{"compound": "rubidium silver indium iodide Rb₂AgInI₆", "space_group": "#14", "method": "HSE06", "calculated Eg [eV]": 1.4}
{"compound": "manganese cobalt antimonide Mn₂Co₅Sb", "space_group": "#141", "method": "r²SCAN", "magnetization M [μB per atom]": 2.0}
{"compound": "BaMnSnP2", "space_group": "Cmcm", "method": "r²SCAN", "crystal density [g/cm3]": 4.88, "ΔE vs. competing phases [meV per atom]": 71, "cohesive energy Ec [eV atom⁻¹]": 3.82, "N(EF) [per eV per atom]": 0.09}
{"compound": "potassium chromium sulfide K₃CrS₄", "space_group": "#114", "method": "r²SCAN", "volume per atom [A^3/atom]": 28}
{"compound": "cesium calcium bismuth chloride CsCaBiCl₆", "space_group": "#149", "method": "r²SCAN+rVV10", "formation enthalpy [eV atom⁻¹]": -2.0}
{"compound": "Fe₂KSbO₅", "space_group": "#13", "method": "r²SCAN+U", "lowest energy among non-FM spin configurations, referenced to FM [meV per magnetic atom]": -290.8}
{"compound": "barium lanthanum antimonide BaLaSb₃", "space_group": "#69", "method": "GGA-PBE", "calculated Eg [eV]": 0.0}
{"compound": "manganese(IV) oxide (MnO₂)", "space_group": "#10", "method": "r²SCAN+U", "crystal density [g/cm3]": 4.85, "ΔE vs. competing phases [meV per atom]": 17, "experiment": "MnO2 (pyrolusite, P42/mnm): density 5 g/cm³ (specific gravity)"}
{"compound": "Ba₂CaB₂O₆", "space_group": "#12", "method": "r²SCAN", "formation enthalpy [eV atom⁻¹]": -3.1}
{"compound": "lithium gold oxide Li₅AuO₄", "space_group": "#12", "method": "r²SCANh", "formation enthalpy [eV atom⁻¹]": -1.7}
{"compound": "lithium manganese arsenide Li₄Mn₂As₃", "space_group": "#44", "method": "r²SCAN", "magnetization M [μB per atom]": 1.0}
{"compound": "CoBeSiO₄", "space_group": "#24", "method": "the learned potential PET-OMATPES, at its own relaxed structure and not DFT's", "relaxed volume (MLIP only) [A^3/atom]": 9.42, "formation energy from geometry optimization with a machine learning interatomic potential alone [eV atom⁻¹]": -2.395, "energy above the hull after geometry optimization with a machine-learning force field alone [meV per atom]": 86}
{"compound": "iron cobalt phosphide Fe₅CoP₂", "space_group": "#5", "method": "r²SCAN", "magnetization M [μB per atom]": 1.6}
{"compound": "AgFeCr4S8", "space_group": "F-43m", "method": "r²SCAN", "largest local moment [Bohr magnetons]": 3.55, "saturation magnetization [T]": 0.32, "lowest energy among non-FM spin configurations, referenced to FM [meV per magnetic atom]": -108}
{"compound": "Fe₂Ca₃O₅Br₂", "space_group": "#107", "method": "r²SCAN linear response", "width of the magnon spectrum calculated by linear response [meV]": 125, "θCW (linear response) [K]": -968, "spin-wave speed c from linear-response exchange parameters [km/s]": 47.7}
{"compound": "thorium nickel iodide Th₂Ni₂I", "space_group": "#194", "method": "r²SCAN+rVV10", "volume per atom [A^3/atom]": 25}